Calculations on rocksaline MgWN2 with PBEsol yield a θ_D from the mean sound velocity of 696.8 K.
Calculations on Sr4Pt3P (Pmm2, #25) with r2SCAN yield a θ_D from the mean sound velocity of 206.8 K.